K4AgAuBi2 in C2/m, (100) in-plane biaxial strain of -1% by DFT-r2SCAN -> volume 35.0 Å³/atom